Calculated properties

tungsten nitride (WN2) [Fd-3m, No. 227], O substituting for N (ON), 1-in-16 replacement
functional: PBE
remark: doubtful
cell spin magnetic moment: 0.500 Bohr magnetons
largest atomic spin magnetic moment: 0.059 Bohr magnetons